First-principles data

r²SCAN run on HfCo4Sn6 in I-42m, No. 121 finished: unsigned on-site spin magnetic moment (Co, w/ SOC) = 0.24 Bohr magnetons, spin contribution to the total magnetic moment with SOC = 0.78 μB per formula unit
r²SCAN+rVV10 shifted to the HSE06 gap run on C7H11N3O4 in P21 finished: long-wavelength limit of the optical refractive index n_∞ = 1.62, high-frequency dielectric constant ε_∞ = 2.63, real refractive index (589 nm) = 1.64, birefringence in the long-wavelength limit = 0.170, Δn at 589 nm = 0.185, V-number = 46
r²SCAN run on Ca6Ag2Zn in Fmmm finished: elastic shear modulus = 14.6 GPa, modulus of elasticity = 37.2 GPa, Poisson coefficient = 0.27, theoretical density = 3.14 g cm⁻³, bulk modulus B = 27.4 GPa, universal anisotropy index A^U = 0.03
r²SCAN run on CaRhPdAl5 in Imm2, No. 44 finished: elastic constant C11 = 95.1 GPa, elastic constant C12 = 70.0 GPa, elastic constant C13 = 72.8 GPa, elastic constant C22 = 149 GPa, elastic constant C23 = 76.3 GPa, elastic constant C33 = 126 GPa
r²SCAN+U run on Rb2PuI4Cl2 in C2/m, No. 12 finished: magnitude of the I quadrupole coupling constant = 318 MHz, highest zero-field quadrupole resonance frequency of the I nuclei = 92.6 MHz, electric field gradient V_zz at Cl = 4.95 ×10²¹ V/m², Cl-site field-gradient asymmetry parameter = 0.29, magnitude of the Cl quadrupole coupling constant = 9.78 MHz, highest zero-field quadrupole resonance frequency of the Cl nuclei = 4.96 MHz
r²SCAN+U run on SrEu2NpO6 in C2/m finished: calculated E_g^SOC = 0.00 eV
r²SCAN+rVV10 run on BaAgInSe3 in P2_1/m, No. 11 finished: mean net atomic charge of Ag from Bader analysis = 0.19 e, mean net atomic charge of Ba from Bader analysis = 1.45 e, mean net atomic charge of In from Bader analysis = 1.25 e, mean net atomic charge of Se from Bader analysis = -0.96 e
r²SCAN run on ScMg5Ag6 in Immm, No. 71 finished: elastic shear modulus = 31.1 GPa, modulus of elasticity = 81.5 GPa, Poisson coefficient = 0.31, theoretical density = 6.11 g cm⁻³, bulk modulus B = 72.2 GPa, universal anisotropy index A^U = 2.0
r²SCAN run on MgAlGe in Pnma, No. 62 finished: mean net atomic charge of Mg from Bader analysis = 1.56 e, mean net atomic charge of Al from Bader analysis = 1.06 e, mean net atomic charge of Ge from Bader analysis = -2.63 e
r²SCAN+rVV10 run on Rb2Mo3As3 in P-6m2, No. 187 finished: number of electrons in occupied 4p states per Rb atom = 6.0, occupied Rb 4p band centre relative to E_F = -12.08 eV, number of electrons in occupied 4d states per Mo atom = 5.2, occupied Mo 4d band centre relative to E_F = -2.23 eV, number of electrons in occupied 4s states per As atom = 1.7, occupied As 4s band centre relative to E_F = -10.56 eV
r²SCAN run on Ga4SnBi in F-43m, No. 216 finished: interband contribution to ε_2 at 0.5 eV = 248, interband contribution to ε_2 at 0.75 eV = 110, interband contribution to ε_2 at 1 eV = 95, interband contribution to ε_2 at 1.25 eV = 50, interband contribution to ε_2 at 1.5 eV = 46, interband contribution to ε_2 at 2 eV = 20
r²SCAN+U run on Ba2YCr3O8 in P4/mmm finished: mean net atomic charge of Ba from Bader analysis = 1.55 e, mean net atomic charge of Y from Bader analysis = 2.23 e, mean net atomic charge of Cr from Bader analysis = 1.80 e, mean net atomic charge of O from Bader analysis = -1.34 e
r²SCAN run on Sc6Cu5Au in Cmmm finished: E_form = -0.37 eV atom⁻¹
r²SCAN+rVV10 run on RbCaSbS4 in P21/m finished: magnitude of the Ca quadrupole coupling constant = 1.80 MHz, highest zero-field quadrupole resonance frequency of the Ca nuclei = 0.356 MHz, electric field gradient V_zz at Sb = -2.12 ×10²¹ V/m², Sb-site field-gradient asymmetry parameter = 0.98, magnitude of the Sb quadrupole coupling constant = 27.8 MHz, highest zero-field quadrupole resonance frequency of the Sb nuclei = 7.39 MHz
r²SCAN run on LaMgCu in P-62m, No. 189 finished: resistivity × MFP, worst axis = 18.8 ×10⁻¹⁶ Ω m²
r²SCAN run on Cu7Zn3 in C2/m, No. 12 finished: number of electrons in occupied 3d states per Cu atom = 9.8, occupied Cu 3d band centre relative to E_F = -3.25 eV, number of electrons in occupied 3d states per Zn atom = 10, occupied Zn 3d band centre relative to E_F = -7.76 eV